Formula	Space group	System	Theory	Remark	Result
δ-gallium selenide	P6₃mc	sheet, 2L	r2SCAN+D3(BJ)	-	average nearest-neighbor distance 2.446 angstrom; thickness between the outermost atoms 12.82 angstrom; average layer spacing d_avg 8.062 angstrom
TiPtSi2	Pmn21	(100) surface, 6.1 Å film	GGA-PBE	-	average nearest-neighbor distance 2.505 angstrom; slab thickness d between the centres of the outermost atoms 4.313 angstrom; minimum interatomic distance 2.435 angstrom
(112̄0)-oriented NbLiS₃ surface	R3c	slab thickness = 6.3 Å	GGA-PBE	-	average nearest-neighbor distance 2.328 angstrom; slab thickness d between the centres of the outermost atoms 5.471 angstrom; minimum interatomic distance 2.204 angstrom
(110)-oriented Mo₂WTa surface	Fm3̄m	slab thickness = 9.0 Å	GGA-PBEsol	-	average nearest-neighbor distance 2.667 angstrom; slab thickness d between the centres of the outermost atoms 6.655 angstrom; minimum interatomic distance 2.627 angstrom
(112̄0)-oriented ordered InAs₀.₅Sb₀.₅ surface	P3m1	slab thickness = 4.4 Å	GGA-PBEsol	-	average nearest-neighbor distance 2.633 angstrom; slab thickness d between the centres of the outermost atoms 3.083 angstrom; minimum interatomic distance 2.585 angstrom
CoNiGeSi	P21/m	(001) surface, 5.8 Å film	GGA-PBEsol	-	average nearest-neighbor distance 2.284 angstrom; slab thickness d between the centres of the outermost atoms 4.621 angstrom; minimum interatomic distance 2.263 angstrom
B20 NiSi	P213	(001) surface, 6.7 Å film	GGA-PBEsol	-	average nearest-neighbor distance 2.300 angstrom; slab thickness d between the centres of the outermost atoms 5.304 angstrom; minimum interatomic distance 2.268 angstrom
In2TeSe	-	(110) film, about 9 Å thick ({100} on the underlying cubic axes), with Sc for the outermost In	GGA-PBE	-	average nearest-neighbor distance 2.952 angstrom; thickness between the outermost atoms 6.724 angstrom; substituent–host NN distance in the slab 2.869 angstrom
(010)-oriented BiSb₃SeTe₅ surface	Cm	slab thickness = 6.4 Å	GGA-PBE	-	average nearest-neighbor distance 2.841 angstrom; slab thickness d between the centres of the outermost atoms 5.680 angstrom; minimum interatomic distance 2.593 angstrom
stibnite antimony trisulfide	Pnma	sheet, 2L	r2SCAN+D3(BJ)	-	average nearest-neighbor distance 2.497 angstrom; thickness between the outermost atoms 10.48 angstrom; average layer spacing d_avg 5.761 angstrom
(010)-oriented ordered In₀.₆Ga₀.₄P₀.₆As₀.₄ surface	Imm2	slab thickness = 4.1 Å	GGA-PBEsol	-	average nearest-neighbor distance 2.419 angstrom; slab thickness d between the centres of the outermost atoms 5.492 angstrom; minimum interatomic distance 2.289 angstrom
(001)-oriented TiZr₂N₃ surface	I4/mmm	slab thickness = 13.5 Å	GGA-PBE	-	average nearest-neighbor distance 2.173 angstrom; slab thickness d between the centres of the outermost atoms 11.28 angstrom; minimum interatomic distance 2.078 angstrom
(110)-oriented Cu₃Co surface	P4/mmm	slab thickness = 3.5 Å	GGA-PBEsol	-	average nearest-neighbor distance 2.390 angstrom; slab thickness d between the centres of the outermost atoms 1.747 angstrom; minimum interatomic distance 2.224 angstrom
(010)-oriented Hf₂CN surface	Pmmn	slab thickness = 4.5 Å	GGA-PBEsol	-	average nearest-neighbor distance 2.187 angstrom; slab thickness d between the centres of the outermost atoms 2.334 angstrom; minimum interatomic distance 2.151 angstrom
(010)-oriented ordered Sn₀.₅Ge₀.₅O₂ surface	Cmmm	slab thickness = 9.8 Å	GGA-PBEsol	-	average nearest-neighbor distance 1.935 angstrom; slab thickness d between the centres of the outermost atoms 9.032 angstrom; minimum interatomic distance 1.849 angstrom
(110)-oriented LiGe surface	I4₁/a	slab thickness = 3.5 Å	GGA-PBE	-	average nearest-neighbor distance 2.616 angstrom; slab thickness d between the centres of the outermost atoms 2.550 angstrom; minimum interatomic distance 2.496 angstrom
InBP2	P3m1	(11-20) surface, 3.7 Å film	GGA-PBE	-	average nearest-neighbor distance 2.041 angstrom; slab thickness d between the centres of the outermost atoms 2.650 angstrom; minimum interatomic distance 1.879 angstrom
(112̄0)-oriented ZnCoOS surface	P3m1	slab thickness = 6.9 Å	GGA-PBEsol	-	average nearest-neighbor distance 1.970 angstrom; slab thickness d between the centres of the outermost atoms 6.115 angstrom; minimum interatomic distance 1.818 angstrom
PbCdSnTe3	P3m1	(11-20) surface, 6.6 Å film	r²SCAN	doubtful: the cell's symmetry or starting geometry may have kept it from a lower structure	average nearest-neighbor distance 2.879 angstrom; slab thickness d between the centres of the outermost atoms 4.850 angstrom; minimum interatomic distance 2.721 angstrom
FeCeSi	-	(100) film, ca. 8 Å thick, in the ordered crystal's own setting, outermost Si sites occupied by Al	GGA-PBEsol	-	average nearest-neighbor distance 2.426 angstrom; thickness between the outermost atoms 6.772 angstrom; substituent–host NN distance in the slab 2.460 angstrom
(001)-oriented Rh₃Te₄ surface	C2/m	slab thickness = 11.9 Å	GGA-PBEsol	-	average nearest-neighbor distance 2.578 angstrom; slab thickness d between the centres of the outermost atoms 10.95 angstrom; minimum interatomic distance 2.547 angstrom
(112̄0)-oriented strontium digermanide surface	P3̄m1	slab thickness = 6.2 Å	r²SCAN	-	average nearest-neighbor distance 2.811 angstrom; minimum interatomic distance 2.488 angstrom
Mg2CdHg2S2Te3	Cm	(010) surface, 8.7 Å film	DFT-LDA	-	average nearest-neighbor distance 2.556 angstrom; slab thickness d between the centres of the outermost atoms 7.438 angstrom; minimum interatomic distance 2.374 angstrom
ordered CdI₀.₂₅Br₁.₂₅Cl₀.₅	-	sheet	r²SCAN	-	average nearest-neighbor distance 2.761 angstrom; thickness between the outermost atoms 3.419 angstrom; length of lattice vector a 7.993 angstrom; unit-cell edge length b 13.89 angstrom; average distance from I to its 3 nearest neighbors 2.956 angstrom; average distance from Br to its 3 nearest neighbors 2.795 angstrom